Tricarbonyl(1,3-cyclohexadiene)ruthenium adsorbed on a full inhibitor layer of butanal (bound by butanal → C4H8O*; 0.9 per nm²) on a-Si3N4 surface bearing 4.3 NH2 groups and 4.3 NH groups per nm² (1.16 nm² cell) was studied in transition-state theory on optB88-vdW//r²SCAN+rVV10 (remark: not checked against measurements; one patch of a glass that a learned potential made; the slab has a lower form; with estimated vibrations), where its Arrhenius activation energy of molecular desorption (250 °C) equals 0.88 eV, its log10 of the rate constant of molecular desorption in s⁻¹ (150 °C) equals 7.6, its log10 of the rate constant of molecular desorption in s⁻¹ (250 °C) equals 9.6 and its log10 of the rate constant of molecular desorption in s⁻¹ (350 °C) equals 10.9.

Dicarbonyl(cyclopentadienyl)(ethyl)ruthenium adsorbed on a full inhibitor layer of (dimethylamino)trimethylsilane (bound by SiMe3(NMe2) + H* → SiC3H9* + C2H7N; 2.8 per nm²), less one molecule per cell, on amorphous SiO2 with 4.1 OH per nm² (1.45 nm² cell) was studied in transition-state theory on optB88-vdW//r²SCAN+rVV10 (remark: not checked against measurements; one patch of a glass that a learned potential made; the slab has a lower form; with estimated vibrations), where its Arrhenius activation energy of molecular desorption (250 °C) equals 0.83 eV, its log10 of the rate constant of molecular desorption in s⁻¹ (150 °C) equals 8.0, its log10 of the rate constant of molecular desorption in s⁻¹ (250 °C) equals 9.9 and its log10 of the rate constant of molecular desorption in s⁻¹ (350 °C) equals 11.2.

HfCl4 adsorbed on a full inhibitor layer of butylphosphonic acid (bound by BuPO3H2 + OH* → PC4H10O3* + H2O; 4.7 per nm²), less one molecule per cell, on a-Ta2O5 with a surface OH coverage of 4.7 per nm² (1.27 nm² cell) was studied in transition-state theory on HSE06-D3(BJ)//r²SCAN+rVV10 (remark: not checked against measurements; one patch of a glass that a learned potential made; the reference layer relaxed to a lower form; the slab has a lower form; with estimated vibrations), where its Arrhenius activation energy of molecular desorption (250 °C) equals 1.74 eV, its log10 of the rate constant of molecular desorption in s⁻¹ (150 °C) equals -3.3, its log10 of the rate constant of molecular desorption in s⁻¹ (250 °C) equals 0.7 and its log10 of the rate constant of molecular desorption in s⁻¹ (350 °C) equals 3.4.

Within transition-state theory on optB88-vdW//r²SCAN+rVV10, tetrakis(dimethylamido)hafnium adsorbed on a full inhibitor layer of diethyl sulfide (bound by Et2S → C2H5S* + C2H5*; 2.7 per nm²), less one molecule per cell, on clean W(110) (1.48 nm² cell) (remark: not checked against measurements; with estimated vibrations) is found to have a Arrhenius activation energy of molecular desorption (250 °C) of 1.00 eV, a log10 of the rate constant of molecular desorption in s⁻¹ (150 °C) of 7.2, a log10 of the rate constant of molecular desorption in s⁻¹ (250 °C) of 9.5 and a log10 of the rate constant of molecular desorption in s⁻¹ (350 °C) of 11.0.

Within transition-state theory on r²SCAN+rVV10, MoCl5 adsorbed on a full inhibitor layer of acetylacetone (enol) (bound by Hacac → C5H7O2* + ½ H2; 2.7 per nm²), less one molecule per cell, on clean Co(0001) (1.47 nm² cell) (remark: not checked against measurements; the inhibitors move aside, over an unknown barrier; with estimated vibrations) is found to have a Arrhenius activation energy of molecular desorption (400 °C) of 4.36 eV, a log10 of the prefactor of molecular desorption in s⁻¹ (400 °C) of 17.9, a log10 of the rate constant of molecular desorption in s⁻¹ (250 °C) of -24.1, a log10 of the rate constant of molecular desorption in s⁻¹ (400 °C) of -14.7 and a log10 of the rate constant of molecular desorption in s⁻¹ (550 °C) of -8.8.

Within transition-state theory on r²SCAN+rVV10, RuO4 adsorbed on a full inhibitor layer of hexafluoroacetylacetone (enol) (bound by Hhfac → C5HO2F6* + ½ H2; 2.5 per nm²), less one molecule per cell, on clean Ru(0001) (1.57 nm² cell) (remark: not checked against measurements; with estimated vibrations) is found to have a Arrhenius activation energy of molecular desorption (250 °C) of 4.64 eV, a log10 of the prefactor of molecular desorption in s⁻¹ (250 °C) of 17.7, a log10 of the rate constant of molecular desorption in s⁻¹ (150 °C) of -37.6, a log10 of the rate constant of molecular desorption in s⁻¹ (250 °C) of -27.0 and a log10 of the rate constant of molecular desorption in s⁻¹ (350 °C) of -19.8.

Within transition-state theory on optB88-vdW//r²SCAN+rVV10, Si2H6 adsorbed on amorphous Al2O3 with 7.2 OH per nm² (1.11 nm² cell) (remark: not checked against measurements; includes a surface proton's move; one patch of a glass that a learned potential made; the slab has a lower form) is found to have a Arrhenius activation energy of molecular desorption (250 °C) of 0.60 eV, a log10 of the rate constant of molecular desorption in s⁻¹ (150 °C) of 8.8, a log10 of the rate constant of molecular desorption in s⁻¹ (250 °C) of 10.2, a log10 of the rate constant of molecular desorption in s⁻¹ (350 °C) of 11.1 and a log10 of the rate constant of molecular desorption in s⁻¹ (450 °C) of 11.8.

Within transition-state theory on r²SCAN+rVV10, HfCl4 adsorbed on a full inhibitor layer of 3-hexyne (bound by hexyne → C6H9* + ½ H2; 3.0 per nm²), less one molecule per cell, on clean Pt(111) (1.67 nm² cell) (remark: not checked against measurements; with estimated vibrations) is found to have a Arrhenius activation energy of molecular desorption (250 °C) of 1.45 eV, a log10 of the prefactor of molecular desorption in s⁻¹ (250 °C) of 17.2, a log10 of the rate constant of molecular desorption in s⁻¹ (150 °C) of -0.1, a log10 of the rate constant of molecular desorption in s⁻¹ (250 °C) of 3.2 and a log10 of the rate constant of molecular desorption in s⁻¹ (350 °C) of 5.4.

Within transition-state theory on r²SCAN+rVV10, tetrakis(tert-butoxo)hafnium adsorbed on clean Cu(111) (1.48 nm² cell) is found to have a Arrhenius activation energy of molecular desorption (250 °C) of 1.61 eV, a log10 of the prefactor of molecular desorption in s⁻¹ (250 °C) of 22.0, a log10 of the rate constant of molecular desorption in s⁻¹ (150 °C) of 2.8, a log10 of the rate constant of molecular desorption in s⁻¹ (250 °C) of 6.5, a log10 of the rate constant of molecular desorption in s⁻¹ (350 °C) of 8.9 and a log10 of the rate constant of molecular desorption in s⁻¹ (450 °C) of 10.7.

Within transition-state theory on rev-vdW-DF2//r²SCAN+rVV10, tricarbonyl(2,3-dimethylbutadiene)ruthenium adsorbed on hydroxylated monoclinic ZrO2 (-111) surface with a bridging OH density of 4.5 nm⁻² (1.33 nm² cell) (remark: not checked against measurements) is found to have a Arrhenius activation energy of molecular desorption (250 °C) of 0.63 eV, a log10 of the rate constant of molecular desorption in s⁻¹ (150 °C) of 10.4, a log10 of the rate constant of molecular desorption in s⁻¹ (250 °C) of 11.9 and a log10 of the rate constant of molecular desorption in s⁻¹ (350 °C) of 12.9.

Within transition-state theory on optB88-vdW//r²SCAN+rVV10, (cyclopentadienyl)tris(dimethylamido)hafnium adsorbed on a full inhibitor layer of HCOOH (bound by HCOOH + OH* → CHO2* + H2O; 6.7 per nm²) on a-HfO2 with a surface OH coverage of 6.7 per nm² (1.19 nm² cell) (remark: not checked against measurements; one patch of a glass that a learned potential made; with estimated vibrations) is found to have a Arrhenius activation energy of molecular desorption (250 °C) of 1.14 eV, a log10 of the rate constant of molecular desorption in s⁻¹ (150 °C) of 5.5, a log10 of the rate constant of molecular desorption in s⁻¹ (250 °C) of 8.1 and a log10 of the rate constant of molecular desorption in s⁻¹ (350 °C) of 9.8.

WCl5 adsorbed on a full inhibitor layer of bis(dimethylamino)dimethylsilane (bound by SiMe2(NMe2)2 → SiC4H12N* + C2H6N*; 1.1 per nm²), less one molecule per cell, on bare TiN(100) surface (1.78 nm² cell) was studied in transition-state theory on rev-vdW-DF2//r²SCAN+rVV10 (remark: not checked against measurements; its electronic state is in doubt; with estimated vibrations), where its Arrhenius activation energy of molecular desorption (400 °C) equals 5.34 eV, its log10 of the rate constant of molecular desorption in s⁻¹ (250 °C) equals -31.9, its log10 of the rate constant of molecular desorption in s⁻¹ (400 °C) equals -20.4 and its log10 of the rate constant of molecular desorption in s⁻¹ (550 °C) equals -13.1.

Bis(acetylacetonato)dioxomolybdenum adsorbed on a full inhibitor layer of acetic acid (bound by AcOH → C2H3O* + O* + ½ H2; 3.9 per nm²), less one molecule per cell, on clean Mo(110) (1.54 nm² cell) was studied in transition-state theory on rev-vdW-DF2//r²SCAN+rVV10 (remark: not checked against measurements; with estimated vibrations), where its Arrhenius activation energy of molecular desorption (250 °C) equals 2.99 eV, its log10 of the rate constant of molecular desorption in s⁻¹ (150 °C) equals -13.5, its log10 of the rate constant of molecular desorption in s⁻¹ (250 °C) equals -6.6 and its log10 of the rate constant of molecular desorption in s⁻¹ (350 °C) equals -2.0.

Bis(ethylcyclopentadienyl)ruthenium adsorbed on a full inhibitor layer of ethanol (bound by EtOH + OH* → C2H5O* + H2O; 4.1 per nm²) on a-TiO2 with a surface OH coverage of 4.1 per nm² (1.46 nm² cell) was studied in transition-state theory on HSE06-D3(BJ)//r²SCAN+rVV10 (remark: not checked against measurements; one patch of a glass that a learned potential made; with estimated vibrations), where its Arrhenius activation energy of molecular desorption (250 °C) equals 0.74 eV, its log10 of the rate constant of molecular desorption in s⁻¹ (150 °C) equals 9.4, its log10 of the rate constant of molecular desorption in s⁻¹ (250 °C) equals 11.1 and its log10 of the rate constant of molecular desorption in s⁻¹ (350 °C) equals 12.2.